Calculated properties

Crystal & Space group & System & Theory & Remark & Result & measured \\
\hline
Rb6BaI8 & Fm-3m & (100) facet & DFT-r2SCAN & may be polar & surface formation energy 0.2 J/m^2 & - \\
Pt3Ga2As & Pnma & (010) surface & DFT-r2SCAN & - & surface formation energy 1.1 J/m^2 & - \\
TaWMn4Al4Si8 & Cmmm & - & DFT-r2SCAN & - & crystallographic density Dx 6.68 g/cm3; signed distance to the hull of all other phases (positive above) 71 meV atom⁻¹; cohesive energy (E_coh) 4.74 eV/atom; N(EF) 0.10 per eV per atom & - \\
La3Rh2Pt & P6322 & - & DFT-r2SCAN & - & theoretical band-gap energy 0.0 eV & - \\
CdInSbTe & R3m & - & DFT-HSE06 & - & theoretical band-gap energy 0.8 eV & - \\
Ca2C3 & C2/m & - & diffusion Monte Carlo on cohesion (with LDA's fixed nodes) & - & DMC atomization energy per atom 5.48 eV/atom & - \\
OsSe6 & C2/c & - & r2SCAN+rVV10 & - & heat of formation 0.0 eV/atom & - \\
Fe5B3 & I4/mcm & (001) surface, another cut & DFT-r2SCAN & - & surface formation energy 2.6 J/m^2 & - \\
In2SiS5 & P-1 & - & r2SCAN+rVV10 & - & magnetic moment 0.0 Bohr magnetons per atom & - \\
LiFeGa2 & Fm-3m & - & DFT-r2SCAN & - & crystallographic density Dx 6.27 g/cm3; signed distance to the hull of all other phases (positive above) 119 meV atom⁻¹; cohesive energy (E_coh) 3.13 eV/atom; N(EF) 0.38 per eV per atom & - \\
MgSiO3 & Pbcn & - & SCAN & - & crystallographic density Dx 3.14 g/cm3 & density 3.1 g/cm³ (protoenstatite, 293 K) \\
CrOsO4 & P2/c & - & r2SCAN with spin-orbit coupling in second variation & - & orbital contribution μL to the moment of the most magnetic atom in r²SCAN -0.026 μB & - \\